According to isotropic Eliashberg theory in PBEsol, HfNb₂C₃ [P-3m1, No. 164] has a superconducting transition temperature from isotropic Eliashberg theory of 4.4 K.

According to r2SCAN meta-GGA, SrIrIn5 [P4/mmm] has a density ρ of 8.28 g/cm3, an energy relative to competing phases of 27 meV per atom, an energy of cohesion of 3.38 eV/atom and a density of states at the Fermi level of 0.30 per eV per atom.

At the r²SCAN+U level, nickel orthotitanate [Fd-3m, No. 227] (temperature: 300) (remark: without scattering by spins) shows a lattice thermal conductivity along the most conductive direction at 300 K (BTE, r2SCAN+U) of 24.31 W m⁻¹ K⁻¹, an average lattice thermal conductivity of the isotopically pure crystal at 300 K (BTE, r2SCAN+U) of 24.74 W m⁻¹ K⁻¹, a lattice thermal conductivity along the a axis at 300 K from the Boltzmann transport equation with r2SCAN+U of 24.31 W m⁻¹ K⁻¹, a r2SCAN+U phonon thermal conductivity in the b direction at 300 K from the Boltzmann transport equation of 24.31 W m⁻¹ K⁻¹ and a lattice thermal conductivity along the c axis at 300 K (BTE, r2SCAN+U) of 24.31 W m⁻¹ K⁻¹.

According to r2SCAN meta-GGA, lutetium sesquitelluride [Fddd, No. 70] has an a-axis lattice thermal conductivity at 300 K (r2SCAN, phonon BTE) of 2.20 W m⁻¹ K⁻¹, a b-axis κl at T = 300 K obtained by solving the BTE with the r²SCAN functional of 2.52 W m⁻¹ K⁻¹, a κL,c(300 K) from DFT (r2SCAN) + phonon BTE of 2.26 W m⁻¹ K⁻¹, a Λ at κ_cum/κL = 0.5 (r2SCAN phonon BTE, 300 K) of 77.9 nm, an isotopically pure average lattice thermal conductivity at 300 K (r2SCAN, BTE) of 2.34 W m⁻¹ K⁻¹ and a Γ_4ph/Γ_total of heat-carrying phonons at 300 K (r2SCAN, BTE) of 5.4 %.

At the r2SCAN meta-GGA level, Na₂Ga₅Ge₃ [P-4m2, No. 115] shows a density ρ of 4.97 g/cm3, an energy relative to competing phases of 81 meV per atom, an energy of cohesion of 2.89 eV/atom and a density of states at the Fermi level of 0.23 per eV per atom.

According to HSE06 hybrid DFT, Ba3Ga2N4 [Pnna] has a formation energy per atom of -0.56 eV/atom.

At the r2SCAN meta-GGA level, Ga2Si2O7 [P21/c] shows an a-axis lattice thermal conductivity at 300 K (r2SCAN, phonon BTE) of 10.70 W m⁻¹ K⁻¹, a b-axis κl at T = 300 K obtained by solving the BTE with the r²SCAN functional of 10.48 W m⁻¹ K⁻¹, a κL,c(300 K) from DFT (r2SCAN) + phonon BTE of 9.00 W m⁻¹ K⁻¹, a Λ at κ_cum/κL = 0.5 (r2SCAN phonon BTE, 300 K) of 76.8 nm, an isotopically pure average lattice thermal conductivity at 300 K (r2SCAN, BTE) of 10.27 W m⁻¹ K⁻¹ and a Γ_4ph/Γ_total of heat-carrying phonons at 300 K (r2SCAN, BTE) of 6.0 %.

According to r2SCAN meta-GGA, the (001) surface of Y2BC2 [I4/mmm] has a workfunction of 3.09 eV.

At the r2SCAN meta-GGA level, La₃BiO₆ [C2/m, No. 12] (temperature: 300) shows a max. principal κL (300 K, BTE, r2SCAN) of 2.14 W m⁻¹ K⁻¹, an isotopically pure average lattice thermal conductivity at 300 K (r2SCAN, BTE) of 2.00 W m⁻¹ K⁻¹, a Γ_4ph/Γ_total of heat-carrying phonons at 300 K (r2SCAN, BTE) of 10.4 %, a Λ at κ_cum/κL = 0.5 (r2SCAN phonon BTE, 300 K) of 17.0 nm, an a-axis lattice thermal conductivity at 300 K (r2SCAN, phonon BTE) of 2.11 W m⁻¹ K⁻¹ and a b-axis κl at T = 300 K obtained by solving the BTE with the r²SCAN functional of 1.88 W m⁻¹ K⁻¹.

At the r²SCAN-L level, lithium hexafluoroniobate [R-3, No. 148] shows a slope of σ(¹⁹F) vs ΔV/V of 0.11 ppm per % and a maximum ¹⁹F shielding span of 388 ppm.

According to r²SCAN+rVV10, CsRh2As2 [I4/mmm] has a volume of 23.4 A^3/atom.

According to DFT (PBEsol), BaLaO [P4/nmm, No. 129] has a magnetization M of 0.00 μB per atom.